{"compound": "hydroxylated (101) surface of α-cristobalite SiO2, 4.9 OH nm⁻², all single silanols", "system": "reaction O-SiMe3* + NH2 → O-SiMe2(CH2)* + NH3 (hydrogen abstraction by a radical; following O-H* + SiMe3(NMe2) → O-SiMe3* + HNMe2; the grafted Si is bonded to one O of the surface), surface cell area 1.63 nm²", "method": "ωB97M-V//r²SCAN+rVV10", "remark": "not checked against measurements", "adsorption energy of the reactant before it reacts (negative values mean binding) [eV]": -0.42, "reaction energy with both reactants and products at infinite separation [eV]": -0.33, "energy of reaction from isolated reactants to adsorbed products, before any product desorbs [eV]": -0.47, "energy needed to release the adsorbed product into the gas phase [eV]": 0.15}
{"compound": "Si(111):H", "system": "reaction Si3H8(g) + H* → SiH3* + Si2H6(g) (exchange with a surface group; the molecule's Si atom gives one of its own H atoms to the leaving group, and takes the surface's) at a surface Si atom, surface cell area 1.15 nm²", "method": "HSE06-D3(BJ)//r²SCAN+rVV10", "remark": "not checked against measurements", "adsorption energy of the reactant before it reacts (negative values mean binding) [eV]": -0.48, "reaction energy with both reactants and products at infinite separation [eV]": -0.35, "energy of reaction from isolated reactants to adsorbed products, before any product desorbs [eV]": -0.72, "energy needed to release the adsorbed product into the gas phase [eV]": 0.38}